{"compound": "K₂Rb₃CsAs₂", "space_group": "P3m1, No. 156", "system": "+2% uniaxial strain along [0001], other dimensions held", "method": "HSE06 hybrid DFT", "theoretical smallest direct gap [eV]": 0.616}
{"compound": "ZnCdMg₂Te₄", "space_group": "Pmm2, No. 25", "method": "evGW0@r2SCAN", "theoretical smallest direct gap [eV]": 2.811}
{"compound": "GaInSSe", "space_group": "P3m1, No. 156", "system": "+0.75% biaxial strain in the (0001) plane", "method": "HSE06+D3(BJ)", "theoretical smallest direct gap [eV]": 1.255}
{"compound": "LiCsH₄N₂", "space_group": "Pm, No. 6", "method": "HSE12", "theoretical smallest direct gap [eV]": 4.070}